First-principles data

| compound | symmetry | functional | result | expt. |
|---|---|---|---|---|
| germanium ditelluride (GeTe2) | I-42d, no. 122 | r2SCAN+rVV10 | direction-averaged coefficient of linear thermal expansion (CLTE) at 300 K 9.8 10⁻⁶/K; linear thermal expansivity α averaged over the range 300–1000 K 9.9 10⁻⁶/K; αL (full QHA, 300 K) 11.1 10⁻⁶/K; average Gruneisen parameter at 300 K 0.31; thermal pressure coefficient at 300 K 0.36 MPa/K; ZPE-induced relative change in equilibrium volume 0.10 % of volume | - |
| zirconium digermanide (ZrGe2) | Cmcm, no. 63 | DFT (r2SCAN) | direction-averaged coefficient of linear thermal expansion (CLTE) at 300 K 10.1 10⁻⁶/K; linear thermal expansivity α averaged over the range 300–1000 K 10.6 10⁻⁶/K; αL (full QHA, 300 K) 10.6 10⁻⁶/K; average Gruneisen parameter at 300 K 1.60; thermal pressure coefficient at 300 K 3.4 MPa/K; ZPE-induced relative change in equilibrium volume 0.40 % of volume | - |
| beta-PbO2 | P42/mnm | DFT (r2SCAN) | direction-averaged coefficient of linear thermal expansion (CLTE) at 300 K 4.3 10⁻⁶/K; linear thermal expansivity α averaged over the range 300–1000 K 5.7 10⁻⁶/K; αL (full QHA, 300 K) 4.4 10⁻⁶/K; average Gruneisen parameter at 300 K 0.71; thermal pressure coefficient at 300 K 1.7 MPa/K; ZPE-induced relative change in equilibrium volume 0.62 % of volume | linear thermal expansion coefficient 7.9 10⁻⁶/K (298 to 366 K) |
| Cd2ZnSe3 | Imm2, no. 44 | r2SCAN+rVV10 | direction-averaged coefficient of linear thermal expansion (CLTE) at 300 K 4.9 10⁻⁶/K; linear thermal expansivity α averaged over the range 300–1000 K 5.3 10⁻⁶/K; αL (full QHA, 300 K) 5.1 10⁻⁶/K; average Gruneisen parameter at 300 K 0.56; thermal pressure coefficient at 300 K 0.84 MPa/K; ZPE-induced relative change in equilibrium volume 0.33 % of volume | - |
| CaZn | Cmcm, no. 63 | DFT (r2SCAN) | direction-averaged coefficient of linear thermal expansion (CLTE) at 300 K 20.0 10⁻⁶/K; αL (full QHA, 300 K) 23.0 10⁻⁶/K; electronic contribution to the thermal expansion coefficient 0.1 10⁻⁶/K; average Gruneisen parameter at 300 K 1.31; thermal pressure coefficient at 300 K 2.0 MPa/K; ZPE-induced relative change in equilibrium volume 0.58 % of volume | - |
| cubic nickel(II) oxide | - | r2SCAN+U | direction-averaged coefficient of linear thermal expansion (CLTE) at 300 K 9.8 10⁻⁶/K; linear thermal expansivity α averaged over the range 300–1000 K 11.4 10⁻⁶/K; αL (full QHA, 300 K) 10.2 10⁻⁶/K; average Gruneisen parameter at 300 K 1.66; thermal pressure coefficient at 300 K 6.0 MPa/K; ZPE-induced relative change in equilibrium volume 0.86 % of volume | linear thermal expansion coefficient 14 10⁻⁶/K; NiO (trigonal, R-3m): Grüneisen parameter 1.391 (single crystal, 296 K, ultrasonic pulse) |
| Ba2ZnTeO6 | Fm-3m, no. 225 | DFT (r2SCAN) | direction-averaged coefficient of linear thermal expansion (CLTE) at 300 K 13.0 10⁻⁶/K; linear thermal expansivity α averaged over the range 300–1000 K 14.3 10⁻⁶/K; αL (full QHA, 300 K) 14.2 10⁻⁶/K; average Gruneisen parameter at 300 K 2.01; thermal pressure coefficient at 300 K 5.0 MPa/K; ZPE-induced relative change in equilibrium volume 0.77 % of volume | - |
| L12 CoPt3 | - | DFT (r2SCAN) | direction-averaged coefficient of linear thermal expansion (CLTE) at 300 K 9.5 10⁻⁶/K; linear thermal expansivity α averaged over the range 300–1000 K 9.8 10⁻⁶/K; αL (full QHA, 300 K) 10.2 10⁻⁶/K; average Gruneisen parameter at 300 K 2.44; thermal pressure coefficient at 300 K 6.8 MPa/K; ZPE-induced relative change in equilibrium volume 0.30 % of volume | - |
| MgCuP | Pnma, no. 62 | DFT (r2SCAN) | direction-averaged coefficient of linear thermal expansion (CLTE) at 300 K 17.7 10⁻⁶/K; αL (full QHA, 300 K) 19.6 10⁻⁶/K; average Gruneisen parameter at 300 K 2.03; thermal pressure coefficient at 300 K 5.2 MPa/K; ZPE-induced relative change in equilibrium volume 0.79 % of volume; volume V at T = 300 K 14.94 Å³/atom | - |
| hexagonal WC | P-6m2 | DFT (r2SCAN) | direction-averaged coefficient of linear thermal expansion (CLTE) at 300 K 3.6 10⁻⁶/K; linear thermal expansivity α averaged over the range 300–1000 K 4.6 10⁻⁶/K; αL (full QHA, 300 K) 3.6 10⁻⁶/K; average Gruneisen parameter at 300 K 1.51; thermal pressure coefficient at 300 K 4.2 MPa/K; ZPE-induced relative change in equilibrium volume 0.49 % of volume | linear thermal expansion coefficient 5.2 10⁻⁶/K (α, hexagonal, 298 to 1273 K) |
| pyrophanite (MnTiO3) | R-3 | r2SCAN+U | direction-averaged coefficient of linear thermal expansion (CLTE) at 300 K 8.5 10⁻⁶/K; linear thermal expansivity α averaged over the range 300–1000 K 9.9 10⁻⁶/K; αL (full QHA, 300 K) 8.8 10⁻⁶/K; average Gruneisen parameter at 300 K 1.47; thermal pressure coefficient at 300 K 4.3 MPa/K; ZPE-induced relative change in equilibrium volume 0.73 % of volume | - |
| MgZn7Se8 | F-43m | DFT (r2SCAN) | direction-averaged coefficient of linear thermal expansion (CLTE) at 300 K 7.8 10⁻⁶/K; linear thermal expansivity α averaged over the range 300–1000 K 8.3 10⁻⁶/K; αL (full QHA, 300 K) 8.1 10⁻⁶/K; average Gruneisen parameter at 300 K 0.86; thermal pressure coefficient at 300 K 1.4 MPa/K; ZPE-induced relative change in equilibrium volume 0.42 % of volume | - |